First-principles data

According to HSE06 on r2SCAN geometries, a Zn atom (bonded to 4 O; 3.95 Å from the defect) at an O vacancy (charge 0; the missing O was bonded to 2 In and 1 Ga; nearest metals Ga at 1.6 Å, In at 1.8 Å, In at 2.4 Å, Ga at 3.4 Å and In at 3.6 Å) in amorphous InGaZnO4 of low density (4.75 g/cm³) (remark: such values missed their lab check; a learned potential made the glass) has a quadrupole coupling C_Q of ⁶⁷Zn of -20.1 MHz.